Q: What does r2SCAN+U give for RuCrO4 (P2/c)?
A: The atomic volume is 10.1 Å3/atom.

Task: estimate the r2SCAN+rVV10 result for Cr2S2Cl (Pnma).
Answer: mass density 3.67 g/cm³, formation energy with respect to competing phases 38 meV/atom, cohesive energy 4.11 eV per atom and density of states at the Fermi energy 0.46 per eV per atom